First-principles data

[r2SCAN+rVV10] tetragonal PbTiO₃(100) with a cubic LaMg(100) overlayer: closest atomic contact across the interface = 2.49 Å, interfacial dipole energy = -0.94 eV
[r2SCAN+rVV10] orthorhombic GeS(100) with a hexagonal Re(10-10) overlayer: closest atomic contact across the interface = 2.39 Å, interfacial dipole energy = 0.77 eV